Within r2SCAN shifted to the HSE06 gap, Ge7Si9 [P1] is found to have a calculated absorption threshold measured from the band-gap energy of 1.22 eV, a photon energy hν at the 10 per micron onset of direct absorption of 2.71 eV, a coefficient of direct absorption for 589 nm light of 0.60 per μm and an ideal solar cell efficiency η (thickness L = 0.5 μm, direct absorption) of 10.4 %.